Formula	Symmetry	Method	Density of states within about 0.2 eV of the Fermi level [states/eV per atom]
AsCdPZn2	No. 99	PBE	0.230